With r²SCAN+rVV10, we obtain for NaTlOsCl6 [C2] a ⟨μ_spin(Os)⟩ including induced moments of 2 Bohr magnetons.
With r²SCAN+U, we obtain for KMnF3 [I4/mcm] a ⟨μ_spin(Mn)⟩ including induced moments of 5 Bohr magnetons.